Within DLPNO-CCSD(T)/CBS//B3LYP-D4 plus ωB97M-V/SMD solvation, OH⁻ attack on a Si(OSiH3)F2-OSiH3 cluster representing SiO2 with Si–O bond rupture in aqueous medium (with 3 extra explicit water molecules and 1 M etchant, via an associative route) (remark: this method missed its lab check) is found to have a ΔG of the reactant complex vs. separated reactants (25 °C) of 37.4 kJ/mol, a ΔG‡(TS1) vs. separated reactants (Si–O formation + H transfer, 25 °C) of 44.2 kJ/mol, a ΔGIM relative to the sum of the isolated reactants (adduct intermediate, T = 25 °C) of -49.0 kJ/mol, a ΔG‡(TS2) with respect to the separated reactants for Si–O bond scission at 25 °C of 17.8 kJ/mol and a relative Gibbs energy of the post-reaction complex (25 °C, separated reactants as zero) of -38.3 kJ/mol.